Within LC-ωPBE-D3(BJ)/SMD//B3LYP-D4, the aqueous cleavage of the Ge-O bond of Ge(OH)3-OGe(OH)3 (a cluster model of GeO2) by H3PO4 (no further explicit waters, etchant at 1 mol/L, associative path) (remark: this method missed its lab check; the change with temperature is unreliable) is found to have a log10 of the per-bond transition state theory rate in s⁻¹ at 80 °C in 1 M etchant of 7.5 and a log10 of the per-bond transition state theory rate in s⁻¹ at 160 °C in 1 M etchant of 6.7. the aqueous-phase Si-Si bond-breaking reaction of HF with Si(OH)$_{3}$-Si(GeH$_{3}$)$_{3}$ (a model compound for SiGe) (plus 3 explicit H2O, etchant conc. 1 M, proceeding associatively) was studied in PBE0-D3(BJ)/SMD//B3LYP-D4 (remark: this method missed its lab check; the change with temperature is unreliable), where its log10 of the per-bond transition state theory rate in s⁻¹ at 80 °C in 1 M etchant equals 2.7. Within PBE0-D3(BJ)/SMD//B3LYP-D4, the reaction of HF with Ge(SiH$_{3}$)(OH)$_{2}$–SiH$_{3}$ (model compound for SiGe) that cleaves the Ge–Si linkage in aqueous solution (no additional explicit H2O molecules, 1 mol/L etchant, direct route without an adduct) (remark: this method missed its lab check; the change with temperature is unreliable; ωB97M-V's barriers for Ge and SiGe are far above those from measured etch rates) is found to have a log10 of the per-bond transition state theory rate in s⁻¹ at 80 °C in 1 M etchant of -13.4. Within ωB97M-V/C-PCM//B3LYP-D4, the reaction of HF with ScF$_{2}$(H$_{2}$O)–OSc(OH)$_{2}$(H$_{2}$O) (model compound for Sc$_{2}$O$_{3}$) that cleaves the Sc–O linkage in aqueous solution (plus 3 explicit H2O, etchant conc. 1 M, route beginning with attachment of the incoming group to the metal) (remark: this method missed its lab check; the change with temperature is unreliable; the metal has fewer neighbors than in many solids, so may react far more easily than its film; the metal may hold too few waters; ωB97M-V's barriers on metals are below measured ones; forms with a further bridge, which can be much lower, were left out) is found to have a log10 of the per-bond transition state theory rate in s⁻¹ at 80 °C in 1 M etchant of 5.4. the aqueous cleavage of the Sn-N bond of Sn(OH)3-NHSn(OH)3 (a cluster model of the oxidised surface of a nitride of Sn) by HF with H3O⁺ (3 further explicit waters, etchant at 1 mol/L, its parts already together, a path on which the metal first binds the new group) was studied in LC-ωPBE-D3(BJ)/SMD//B3LYP-D4 (remark: this method missed its lab check; the change with temperature is unreliable; the metal has fewer neighbors than in many solids, so may react far more easily than its film; the metal may hold too few waters; ωB97M-V's barriers on metals are below measured ones; forms with a further bridge, which can be much lower, were left out), where its log10 of the per-bond transition state theory rate in s⁻¹ at 80 °C with 1 M preformed etchant complex equals 0.4. Within DLPNO-CCSD(T)/CBS//B3LYP-D4 plus ωB97M-V/SMD solvation, the Si-O bond-breaking step in wet etching of SiO$_{2}$ (modeled by the Si(OH)$_{2}$F-OSi(OH)$_{3}$ cluster) by liquid water (1 extra explicit H2O, pure water, associative mechanism) (remark: this method missed its lab check; the change with temperature is unreliable) is found to have a log10 of the Eyring rate constant per bond (s⁻¹) in pure water at 80 °C of -1.7 and a log10 of the Eyring rate constant per bond (s⁻¹) in pure water at 160 °C of -0.8. the aqueous oxidation of the Si-Si bond of Si(SiH3)(OH)2-SiH3 (a cluster model of silicon) by H2O2 (no further explicit waters, etchant at 1 mol/L, one-step oxidation) was studied in LC-ωPBE-D3(BJ)/SMD//B3LYP-D4 (remark: this method missed its lab check; the change with temperature is unreliable), where its log10 of the per-bond transition state theory rate in s⁻¹ at 80 °C in 1 M etchant equals -12.3. Within ωB97M-V/C-PCM//B3LYP-D4, HF-induced cleavage of the Si-C bond of SiF$_{3}$-CF$_{3}$ in water (cluster model of an as-deposited or plasma-treated low-k film) (plus 3 explicit H2O, etchant conc. 1 M, proceeding associatively) (remark: this method missed its lab check; the change with temperature is unreliable) is found to have a log10 of the per-bond transition state theory rate in s⁻¹ at 80 °C in 1 M etchant of -2.9. Within r2SCAN-D4/SMD//B3LYP-D4, the Zr-O bond-breaking step in wet etching of ZrO$_{2}$ (modeled by the Zr(OH)$_{3}$-OZr(OH)$_{3}$ cluster) by liquid water (hydrolysis in pure H₂O, 4 explicit waters in addition to the reactants) (remark: this method missed its lab check; the change with temperature is unreliable; the metal has fewer neighbors than in many solids, so may react far more easily than its film; the metal may hold too few waters; ωB97M-V's barriers on metals are below measured ones; forms with a further bridge, which can be much lower, were left out) is found to have a log10 of the Eyring rate constant per bond (s⁻¹) in pure water at 80 °C of 6.1 and a log10 of the Eyring rate constant per bond (s⁻¹) in pure water at 160 °C of 7.3. Within PBE0-D3(BJ)/SMD//B3LYP-D4, the reaction of HCl with Sn(OH)F$_{2}$–OSn(OH)$_{3}$ (model compound for SnO$_{2}$) that cleaves the Sn–O linkage in aqueous solution (via initial addition of the incoming ligand to the metal, 1 M etchant as a preformed complex, 3 added explicit waters) (remark: this method missed its lab check; the change with temperature is unreliable; the metal has fewer neighbors than in many solids, so may react far more easily than its film; the metal may hold too few waters; ωB97M-V's barriers on metals are below measured ones; forms with a further bridge, which can be much lower, were left out) is found to have a log10 of the per-bond transition state theory rate in s⁻¹ at 80 °C with 1 M preformed etchant complex of 4.5. Within LC-ωPBE-D3(BJ)/SMD//B3LYP-D4, the aqueous oxidation of the Ga-As bond of Ga(OH)2(H2O)-AsH2 (a cluster model of GaAs) by H2O2 (6 further explicit waters, etchant at 1 mol/L, multistep oxidation) (remark: this method missed its lab check; the change with temperature is unreliable; the metal has fewer neighbors than in many solids, so may react far more easily than its film; the metal may hold too few waters; ωB97M-V's barriers on metals are below measured ones) is found to have a log10 of the per-bond transition state theory rate in s⁻¹ at 80 °C in 1 M etchant of -8.2. Within r2SCAN-D4/SMD//B3LYP-D4, the Hf-N bond-breaking reaction in wet etching of an oxidized hafnium nitride surface (modeled as the cluster HfF$_{3}$-NH$_{2}$) by aqueous H$_{3}$PO$_{4}$ (plus 3 explicit H2O, etchant conc. 1 M, route beginning with attachment of the incoming group to the metal) (remark: this method missed its lab check; the change with temperature is unreliable; the metal has fewer neighbors than in many solids, so may react far more easily than its film; the metal may hold too few waters; ωB97M-V's barriers on metals are below measured ones) is found to have a log10 of the per-bond transition state theory rate in s⁻¹ at 80 °C in 1 M etchant of 5.4 and a log10 of the per-bond transition state theory rate in s⁻¹ at 160 °C in 1 M etchant of 6.7. Within PBE0-D3(BJ)/SMD//B3LYP-D4, N(CH$_{3}$)$_{4}$⁺-assisted Si–Ge cleavage by aqueous OH⁻ in the Si(GeH$_{3}$)$_{2}$(OH)-GeH$_{3}$ model of SiGe (3 additional explicit water molecules, 1 M preassociated etchant, associative pathway) (remark: this method missed its lab check; the change with temperature is unreliable; ωB97M-V's barriers for Ge and SiGe are far above those from measured etch rates) is found to have a log10 of the per-bond transition state theory rate in s⁻¹ at 80 °C with 1 M preformed etchant complex of 3.5. the aqueous cleavage of the In-P bond of In(OH)2(H2O)-PH2 (a cluster model of InP) by water (helped by NH3) (3 further explicit waters, etchant at 1 mol/L, hydrolysis) was studied in LC-ωPBE-D3(BJ)/SMD//B3LYP-D4 (remark: this method missed its lab check; the change with temperature is unreliable; the metal has fewer neighbors than in many solids, so may react far more easily than its film; the metal may hold too few waters; ωB97M-V's barriers on metals are below measured ones), where its log10 of the per-bond transition state theory rate in s⁻¹ at 80 °C in 1 M etchant equals 0.3. Within PBE0-D3(BJ)/SMD//B3LYP-D4, the aqueous oxidation of the Ge-Si bond of Ge(OH)2-Si on an edge of a ten-atom cage cut from silicon and capped with H, as on a (100) face, with Si elsewhere (a cluster model of SiGe) by H2O2 (3 extra explicit H2O, [etchant] = 1 M, multistep oxidation pathway) (remark: this method missed its lab check; the change with temperature is unreliable; ωB97M-V's barriers for Ge and SiGe are far above those from measured etch rates) is found to have a log10 of the per-bond transition state theory rate in s⁻¹ at 80 °C in 1 M etchant of -0.5. Within LC-ωPBE-D3(BJ)/SMD//B3LYP-D4, the aqueous cleavage of the Si-O bond of Si(OH)2-O in the ring Si(OH)2O(SiH2O)4 (a cluster model of SiO2) by HF2⁻ with NH4⁺ (3 additional explicit water molecules, 1 M preassociated etchant, associative pathway) (remark: this method missed its lab check; the change with temperature is unreliable) is found to have a log10 of the per-bond transition state theory rate in s⁻¹ at 80 °C with 1 M preformed etchant complex of 4.2. Within ωB97M-V/C-PCM//B3LYP-D4, aqueous Ge–O bond hydrolysis in the SiGe oxide cluster model Ge(OH)$_{3}$-OSiH$_{3}$ (4 additional explicit water molecules, pure water, associative mechanism) (remark: this method missed its lab check; the change with temperature is unreliable) is found to have a log10 of the Eyring rate constant per bond (s⁻¹) in pure water at 80 °C of 1.9 and a log10 of the Eyring rate constant per bond (s⁻¹) in pure water at 160 °C of 1.7. Within PBE0-D3(BJ)/SMD//B3LYP-D4, H$_{3}$O⁺-assisted hydrolysis of the W–N bond of WO$_{2}$(OH)-NHWO$_{2}$OH (a model cluster for the oxidized tungsten nitride surface) in water (reactants plus 3 explicit H2O, etchant conc. 1 M, hydrolysis route) (remark: this method missed its lab check; the change with temperature is unreliable; the metal has fewer neighbors than in many solids, so may react far more easily than its film; the metal may hold too few waters; ωB97M-V's barriers on metals are below measured ones; forms with a further bridge, which can be much lower, were left out) is found to have a log10 of the per-bond transition state theory rate in s⁻¹ at 80 °C in 1 M etchant of 7.2 and a log10 of the per-bond transition state theory rate in s⁻¹ at 160 °C in 1 M etchant of 7.4. Within r2SCAN-D4/SMD//B3LYP-D4, the aqueous cleavage of the Si-N bond of Si(NH2)(OH)2-NHSiH3 (a cluster model of silicon nitride) by OH⁻ with N(CH3)4⁺ (3 further explicit waters, etchant at 1 mol/L, its parts already together, associative path) (remark: this method missed its lab check; the change with temperature is unreliable; probably overstates the barrier, as another protonated group would leave first; ωB97M-V's Si-N barriers are far below those from measured etch rates) is found to have a log10 of the per-bond transition state theory rate in s⁻¹ at 80 °C with 1 M preformed etchant complex of 4.8. Within PBE0-D3(BJ)/SMD//B3LYP-D4, the aqueous cleavage of the Si-O bond of Si(CH2Cl)(CH3)2-OSiH3 (a cluster model of a silylated oxide or low-k film) by acid hydrolysis with H3O⁺ (3 further explicit waters, etchant at 1 mol/L, direct path with no adduct) (remark: this method missed its lab check; the change with temperature is unreliable; probably too high, as the hydronium must stay beside the bond) is found to have a log10 of the per-bond transition state theory rate in s⁻¹ at 80 °C in 1 M etchant of -3.4 and a log10 of the per-bond transition state theory rate in s⁻¹ at 160 °C in 1 M etchant of -1.8. Within LC-ωPBE-D3(BJ)/SMD//B3LYP-D4, the Si-O bond-breaking step in wet etching of Ti silicate by aqueous H$_{3}$PO$_{4}$ (cluster model SiF$_{3}$-OTi(OH)$_{3}$) (plus 3 explicit H2O, etchant conc. 1 M, proceeding associatively) (remark: this method missed its lab check; the change with temperature is unreliable; the vibrations don't confirm a saddle; the metal has fewer neighbors than in many solids, so may react far more easily than its film; the metal may hold too few waters; forms with a further bridge, which can be much lower, were left out) is found to have a log10 of the per-bond transition state theory rate in s⁻¹ at 80 °C in 1 M etchant of 5.0 and a log10 of the per-bond transition state theory rate in s⁻¹ at 160 °C in 1 M etchant of 4.3. Within ωB97M-V/C-PCM//B3LYP-D4, the Si–Ge oxidation reaction between HO$_{2}$⁻ and the SiH$_{2}$F–GeH$_{3}$ molecular cluster model of SiGe in aqueous solution (3 extra explicit H2O, [etchant] = 1 M, multistep oxidation pathway) (remark: this method missed its lab check; the change with temperature is unreliable; ωB97M-V's barriers for Ge and SiGe are far above those from measured etch rates) is found to have a log10 of the per-bond transition state theory rate in s⁻¹ at 80 °C in 1 M etchant of 7.3. Within PBE0-D3(BJ)/SMD//B3LYP-D4, Si(OH)$_{3}$-Si(GeH$_{3}$)$_{3}$ as a SiGe cluster model, Si-Si bond oxidized by HO$_{2}$⁻(aq) (3 extra explicit H2O, [etchant] = 1 M, multistep oxidation pathway) (remark: this method missed its lab check; the change with temperature is unreliable) is found to have a log10 of the per-bond transition state theory rate in s⁻¹ at 80 °C in 1 M etchant of 5.7. the aqueous cleavage of the In-O bond of In(OH)2(H2O)-OZn(OH)(H2O)2 (a cluster model of an oxide of In, Ga, Zn or Sn, such as IGZO or ITO) by F⁻ (plus 3 explicit H2O, etchant conc. 1 M, route beginning with attachment of the incoming group to the metal) was studied in r2SCAN-D4/SMD//B3LYP-D4 (remark: this method missed its lab check; the change with temperature is unreliable; the metal has fewer neighbors than in many solids, so may react far more easily than its film; the metal may hold too few waters; ωB97M-V's barriers on metals are below measured ones; forms with a further bridge, which can be much lower, were left out), where its log10 of the per-bond transition state theory rate in s⁻¹ at 80 °C in 1 M etchant equals 7.9.